Computed values

crystal; space group; case; method; result; experiment
Hg₃STe₃Zn; No. 160; -; DFT (PBEsol); "lattice parameter a 8.816 Å; unit cell dimension c 10.79 Å; crystal density 7.424 g/cm3; average nearest-neighbor distance 2.559 Å"; -
Au₂CoCuSn₂; No. 12; -; DFT (PBEsol); "lattice parameter a 5.678 Å; unit-cell edge length b 12.78 Å; unit cell dimension c 3.862 Å; crystal density 12.13 g/cm3; average nearest-neighbor distance 2.655 Å; lattice angle β of the conventional cell 132.6 degrees"; -
C₂SiZr; No. 156; -; r2SCAN meta-GGA; "lattice parameter a 3.355 Å; unit cell dimension c 27.45 Å; crystal density 4.447 g/cm3; average nearest-neighbor distance 1.965 Å; minimum first-shell distance around Si 1.844 Å; longest Si bond length in the first coordination shell 2.017 Å"; -
Hg₄MgSe₆Zn; No. 8; -; HSE06 hybrid DFT; "lattice parameter a 7.420 Å; unit-cell edge length b 12.84 Å; unit cell dimension c 7.421 Å; crystal density 6.799 g/cm3; average nearest-neighbor distance 2.564 Å; lattice angle β of the conventional cell 109.3 degrees"; -
CrCo2PdN; P4/mmm; +2.4% uniaxial strain along [001]; r2SCAN meta-GGA; "lattice parameter a 3.771 Å; crystal density 8.412 g/cm3; average nearest-neighbor distance 2.068 Å; mean strain normal to the load axis -0.623 %"; -
CaTiIrAl; P4/nmm; -1% biaxial strain in the (110) plane; r2SCAN meta-GGA; "lattice parameter a 4.624 Å; unit cell dimension c 6.409 Å; crystal density 7.446 g/cm3; average nearest-neighbor distance 2.743 Å; minimum first-shell distance around Ti 2.714 Å; longest Ti bond length in the first coordination shell 2.856 Å"; -
Cs₃FO₄; No. 139; at a pressure of 2 GPa; r2SCAN meta-GGA; "lattice parameter a 4.223 Å; unit cell dimension c 20.13 Å; crystal density 4.456 g/cm3; average nearest-neighbor distance 2.092 Å; minimum first-shell distance around O 1.337 Å; longest O bond length in the first coordination shell 1.337 Å"; -
AlNS₂Zn₂; No. 36; -; HSE06 hybrid DFT; "lattice parameter a 10.94 Å; unit-cell edge length b 6.225 Å; unit cell dimension c 5.728 Å; crystal density 4.016 g/cm3; average nearest-neighbor distance 2.056 Å"; -
AgPd₃Sc₂; No. 99; -; r2SCAN meta-GGA; "lattice parameter a 3.416 Å; unit cell dimension c 8.895 Å; crystal density 8.270 g/cm3; average nearest-neighbor distance 2.786 Å; minimum first-shell distance around Pd 2.731 Å; longest Pd bond length in the first coordination shell 3.416 Å"; -
CoCu; No. 166; at a pressure of 10 GPa; r2SCAN meta-GGA; "lattice parameter a 2.437 Å; unit cell dimension c 12.48 Å; crystal density 9.507 g/cm3; average nearest-neighbor distance 2.437 Å"; -
Ag₂GeSSe₂; No. 36; biaxial ε∥ = +2.4%, (001) plane; HSE06 hybrid DFT; "lattice parameter a 12.75 Å; unit-cell edge length b 7.419 Å; unit cell dimension c 6.435 Å; crystal density 5.219 g/cm3; average nearest-neighbor distance 2.425 Å; minimum first-shell distance around Ag 2.651 Å"; -
Al₅Co₄Ta; No. 123; -; r2SCAN meta-GGA; "lattice parameter a 2.828 Å; unit cell dimension c 15.37 Å; crystal density 7.454 g/cm3; average nearest-neighbor distance 2.484 Å"; -
C6H12Cl2HgN4O3; P-1; -; HSE06+D3; "lattice parameter a 8.015 Å; unit-cell edge length b 8.328 Å; unit cell dimension c 10.16 Å; crystal density 2.563 g/cm3; average nearest-neighbor distance 1.247 Å"; -
Hf₂S₅Se₃Ta₂; No. 156; at a pressure of 3 GPa; r²SCAN+D3(BJ); "lattice parameter a 3.501 Å; unit cell dimension c 23.04 Å; crystal density 7.576 g/cm3; average nearest-neighbor distance 2.516 Å"; -
borazine (BH₂N); -; at a pressure of 1.5 GPa; r²SCAN+D3(BJ); "lattice parameter a 5.111 Å; unit cell dimension c 15.10 Å; crystal density 1.356 g/cm3; average nearest-neighbor distance 1.099 Å; minimum first-shell distance around H 1.008 Å; longest H bond length in the first coordination shell 1.192 Å"; BH2N (tetragonal, P41212) at ambient pressure: a = 5.428, c = 16.279 Å (115 K), density 1.115 g/cm³ (115 K, calculated from lattice parameters)
La2Li3AlSn4; P-4m2; -; r2SCAN meta-GGA; "lattice parameter a 4.510 Å; unit cell dimension c 11.47 Å; crystal density 5.699 g/cm3; average nearest-neighbor distance 2.822 Å"; -
Fe6PtPdNi2; P4mm; -1.5% biaxial strain in the (001) plane; DFT (PBEsol); "lattice parameter a 2.610 Å; unit cell dimension c 17.42 Å; crystal density 10.55 g/cm3; average nearest-neighbor distance 2.491 Å; minimum first-shell distance around Ni 2.451 Å; longest Ni bond length in the first coordination shell 2.610 Å"; -
P₂SiZn; No. 33; under uniaxial strain of +1.5% in the [100] direction; HSE06 hybrid DFT; "lattice parameter a 6.564 Å; unit-cell edge length b 7.562 Å; unit cell dimension c 6.196 Å; crystal density 3.357 g/cm3; average nearest-neighbor distance 2.276 Å; minimum first-shell distance around Si 2.237 Å"; unstrained P2SiZn (I-42d): density 3.35 g/cm³ (298 K, pycnometry)
Al₅Co₆Ta; No. 65; -; r2SCAN meta-GGA; "lattice parameter a 4.074 Å; unit-cell edge length b 12.20 Å; unit cell dimension c 5.754 Å; crystal density 7.773 g/cm3; average nearest-neighbor distance 2.474 Å"; -
AlBi₂InN₄Sc₈; No. 44; biaxial ε∥ = +3%, (001) plane; r2SCAN meta-GGA; "lattice parameter a 3.421 Å; unit-cell edge length b 29.70 Å; unit cell dimension c 5.645 Å; crystal density 5.649 g/cm3; average nearest-neighbor distance 2.452 Å; minimum first-shell distance around In 3.170 Å"; -
As₂BaO₆; No. 15; under uniaxial strain of +1.5% in the [001] direction; HSE06 hybrid DFT; "lattice parameter a 7.426 Å; unit-cell edge length b 17.75 Å; unit cell dimension c 5.077 Å; crystal density 4.920 g/cm3; average nearest-neighbor distance 1.848 Å; minimum first-shell distance around O 1.653 Å"; -
HfAu2; I4/mmm; at 9 GPa; r2SCAN meta-GGA; "lattice parameter a 3.487 Å; unit cell dimension c 8.604 Å; crystal density 18.18 g/cm3; average nearest-neighbor distance 2.849 Å; minimum first-shell distance around Hf 2.855 Å; longest Hf bond length in the first coordination shell 2.862 Å"; HfAu2 (MoSi2 type, I4/mmm) at ambient pressure: a = 3.52 Å
GaS₂Se₄Y₃; No. 1; -; r2SCAN meta-GGA; "lattice parameter a 6.654 Å; unit-cell edge length b 8.745 Å; unit cell dimension c 8.820 Å; crystal density 4.747 g/cm3; average nearest-neighbor distance 2.554 Å; minimum first-shell distance around Ga 2.286 Å"; -
Ir6LiAl5; Cmmm; -; r2SCAN meta-GGA; "lattice parameter a 4.203 Å; unit-cell edge length b 12.61 Å; unit cell dimension c 5.968 Å; crystal density 13.61 g/cm3; average nearest-neighbor distance 2.559 Å; minimum first-shell distance around Li 2.583 Å"; -
Nb3Sb2; R-3m; at 1 GPa; r2SCAN meta-GGA; "lattice parameter a 5.837 Å; unit cell dimension c 21.60 Å; crystal density 8.166 g/cm3; average nearest-neighbor distance 2.869 Å; minimum first-shell distance around Sb 2.871 Å; longest Sb bond length in the first coordination shell 2.999 Å"; -
HfO₂Se₂Zr; No. 25; at a pressure of 6 GPa; DFT (PBEsol); "lattice parameter a 3.872 Å; unit-cell edge length b 3.879 Å; unit cell dimension c 7.395 Å; crystal density 6.873 g/cm3; average nearest-neighbor distance 2.187 Å; minimum first-shell distance around Hf 1.953 Å"; -
UNi2In; Fm-3m; -; r2SCAN meta-GGA; "lattice parameter a 6.422 Å; crystal density 11.79 g/cm3; average nearest-neighbor distance 2.781 Å; minimum first-shell distance around Ni 2.781 Å; longest Ni bond length in the first coordination shell 2.781 Å"; -
C₃HfNb₂W; No. 160; at a pressure of 1.5 GPa; r2SCAN meta-GGA; "lattice parameter a 3.142 Å; unit cell dimension c 30.45 Å; crystal density 11.18 g/cm3; average nearest-neighbor distance 2.186 Å; minimum first-shell distance around C 2.107 Å; longest C bond length in the first coordination shell 2.292 Å"; -
cubic perovskite BaBiO₃; -; at a pressure of 16 GPa; r2SCAN meta-GGA; "lattice parameter a 4.227 Å; crystal density 8.672 g/cm3; average nearest-neighbor distance 2.288 Å; minimum first-shell distance around O 2.113 Å; longest O bond length in the first coordination shell 2.113 Å; volume strain εV -9.815 %"; BaBiO3 (orthorhombic) at ambient pressure: density 7.88 g/cm³
BeGe₂HgP₄; No. 5; -; HSE06 hybrid DFT; "lattice parameter a 7.672 Å; unit-cell edge length b 10.72 Å; unit cell dimension c 5.426 Å; crystal density 5.037 g/cm3; average nearest-neighbor distance 2.277 Å"; -
FeNa₆S₄; No. 186; -; r2SCAN meta-GGA; "lattice parameter a 8.879 Å; unit cell dimension c 6.859 Å; crystal density 2.284 g/cm3; average nearest-neighbor distance 2.578 Å"; a = 8.95, c = 6.91 Å
C₂GeSi; No. 156; -; HSE06 hybrid DFT; "lattice parameter a 3.146 Å; unit cell dimension c 20.62 Å; crystal density 4.690 g/cm3; average nearest-neighbor distance 1.912 Å; minimum first-shell distance around Si 1.883 Å; longest Si bond length in the first coordination shell 1.918 Å"; -